Simulation summary

Crystal, Space group, System, Theory, Remark, Result
hexagonal close-packed Ru, -, "vacancy-assisted diffusion of substitutional W on Ru sites, path: the lowest for long-range travel", r2SCAN meta-GGA, -, migration barrier 2.39 eV
RuAl, "Pm-3m, no. 221", "vacancy-mediated Ag diffusion, substitutional on the Al site, paired with V_Al", r2SCAN meta-GGA, "not checked against measurements; a structure wasn't relaxed in its final electronic state; a lower, disordered structure isn't counted; an upper bound; activation energies built on it missed their lab check", "3D migration barrier 3.41 eV; highest transition-state energy among the impurity hops, referenced to the ground-state impurity–vacancy complex 0.83 eV"
diffusion of the Si self-interstitial along the coincidence interface of Si-terminated CoSi2(111) with N-terminated WC-type TaN(0001), -, "matched at 7:12 surface cells, rotated by 10.9°, TaN strained by -2.2% and -2.2%", r2SCAN meta-GGA, this method missed its lab check; an idealized interface; a path might leave an antisite behind; a lower structure may exist; the clean interface may be only metastable, "migration activation energy Ea,m parallel to [-101] 2.20 eV; migration activation energy Ea,m parallel to [1-21] 2.20 eV"
Rh, Fm-3m, Rh divacancy, DFT (PBEsol), "the same calculation in r2SCAN missed its lab check on diffusion in compounds, but not in pure metals", migration barrier 1.00 eV; sum of the defect formation and migration energies 5.06 eV; migration barrier Em (reference: lowest metastable intermediate on the minimum-energy path) 0.92 eV
TaSi2, "P6_222, no. 180", Si self-interstitial (Si_i), r2SCAN meta-GGA, this method missed its lab check on diffusion in compounds, "migration barrier in the basal plane 0.57 eV; activation energy for diffusion in the basal plane (formation + migration), stoichiometric crystal at 300 °C 4.66 eV; Em (⊥ c) from the lowest metastable minimum on the path 0.13 eV; migration barrier along c 0.57 eV; Q∥c (formation plus migration), stoichiometric crystal at 300 °C 4.66 eV; activation energy for c-axis migration, measured from the lowest-lying metastable configuration on the path 0.13 eV"
ZrAl, Cmcm, Al on Zr's site paired with one Zr vacancy, DFT (PBEsol), the same calculation in r2SCAN missed its lab check on diffusion in compounds; its lowest form is Al vacancy plus 2 × Al on Zr's site, "migration barrier along the a axis 1.76 eV; activation energy for diffusion along a (formation + migration), stoichiometric crystal at 300 °C 5.41 eV; Em (∥ a) from the lowest metastable minimum on the path 1.44 eV; transition-state energy for migration along the a axis, referenced to the unreconstructed defect 1.58 eV; migration barrier along c 1.64 eV; Q∥c (formation plus migration), stoichiometric crystal at 300 °C 5.30 eV"
the Si adatom on Si-terminated fluorite NiSi2(111), -, "ideal cut, lowest-energy termination", r2SCAN meta-GGA, this method missed its lab check on pure metals' adatoms; this ideal face wouldn't be stable in equilibrium, migration barrier 1.23 eV
diffusion of the As interstitial or interstitialcy along the Σ19 (331)[1-10] symmetric tilt grain boundary in diamond-cubic Si, -, in the 0 charge state, HSE06 hybrid DFT, not checked against measurements; may depend on the cell's width, "migration activation energy Ea,m parallel to [11-6] 2.56 eV; minimum migration barrier over directions, relative to the bulk value 0.55 eV; migration barrier in the easiest direction minus the bulk's, plus the segregation energy -1.43 eV"
Al5W, P6322, Al vacancy, DFT (PBEsol), the same calculation in r2SCAN missed its lab check on diffusion in compounds, "migration barrier in the basal plane 0.56 eV; activation energy for diffusion in the basal plane (formation + migration), stoichiometric crystal at 300 °C 1.99 eV; migration barrier along c 0.75 eV; Q∥c (formation plus migration), stoichiometric crystal at 300 °C 2.18 eV"
Nb, "Im-3m, no. 229", "vacancy-mediated Si diffusion, substitutional on the Nb site, paired with V_Nb", PBEsol on r2SCAN geometries, not checked against measurements, "3D migration barrier 0.90 eV; highest transition-state energy among the impurity hops, referenced to the ground-state impurity–vacancy complex 0.90 eV; vacancy–solute binding energy, positive for attraction 0.46 eV"
4H-SiC, "P6_3mc, no. 186", "diffusion of interstitial Zr, path: the lowest for long-range travel within one plane, charge 0", HSE06 hybrid DFT, a change of spin could lower the barrier; not checked against measurements, migration barrier 2.02 eV; activation volume for migration (positive when the barrier increases with pressure) 0.4 Å3
NiSi, "Pnma, no. 62", "diffusion of interstitial Co, lattice parameters b < a < c", r2SCAN meta-GGA, not checked against measurements, "migration energy in the (100) plane 2.49 eV; 3D migration barrier 2.72 eV; formation energy of the highest transition state for Co migration, referenced to bulk Co 3.23 eV; true interstitial energy above the ground-state configuration on a host lattice site 0.36 eV; activation energy for migration as a true interstitial, with no stop on a host atom's site 2.43 eV"